We ran r²SCAN on Ba2TiSnO6 (space group P4/mmm) and found that its calculated band gap is 2.23 eV.
We ran PW91 on Ti3Cu2Ru (space group Pmmn) and found that its electronic DOS in a window of about ±0.4 eV centered on the Fermi energy is 0.931 states/eV per atom.